Simulation summary

B for Si in plane 5 (site 1, with 4 Si as neighbours) at a contact of amorphous Ti0.50Si0.50 on Si, sample 1 | a tunnelling model on r²SCAN (VASP, relaxed, k points: 6) | log₁₀ of contact resistivity ρc in Ω-cm² -9.34